Calculated properties

[r2SCAN+rVV10] a bilayer of ZrSSe (S-Zr-Se from the bottom) on PtSe2 with its upper layer shifted 7/12 of the cell's long diagonal from AbC CbA stacking, sites lettered from the bottom, anions in capitals, strained to a common lattice, AbC AcB is at 1/3 (remark: not checked against measurements): energy difference relative to the AbC AcB stacking configuration = -5.21 meV per unit cell, vertical distance between the nearest atomic planes of adjacent layers = 3.125 Å, ΔV (top vacuum − bottom vacuum) = -50.4 mV
[HSE06-D3(BJ) on r2SCAN+rVV10 geometries] AbC BaC-stacked ZrSSe on SnS2, with ZrSSe ordered Se-Zr-S from the bottom, sites lettered from the bottom, anions in capitals, strained to a common lattice (remark: not checked against measurements; sensitive to the layer spacing, which this method didn't relax): energy difference relative to the AbC AcB stacking configuration = -14.48 meV per unit cell